Calculated properties

At the r2SCAN meta-GGA level, the C–H complex (C_O–H_i) in baddeleyite (zirconia) (charge +3, on the O site with 3 Zr at 2.05 to 2.16 Å, atom: O with 1 C at 1.46 Å and 3 Zr at 2.17 to 2.30 Å, 1.5 Å from the defect) shows an O Bader charge q (ground state) of -1.22 e and a Bader charge difference Δq of O (defective minus pristine crystal) of 0.08 e. According to r2SCAN on r2SCAN+rVV10 geometries, a surface O atom (bonded to Si, and to Ga of the adsorbate; 0.3 Å below the adsorbate-free surface's top heavy atom) beside the adsorbed product of the step O-GaEt2* + O3 → O-GaEt(OOOEt)* (earlier: GaEt3 binds at O-H and loses Et as C2H6) on (101) surface of α-cristobalite SiO2 with a single-silanol density of 4.9 nm⁻² (areal coverage of 0.61 per square nanometer) (remark: the product may have lower forms) has a ground-state QTAIM charge of O of -1.49 e and a Bader atomic charge q(O) in the core-hole final state, hole charge counted of -0.83 e.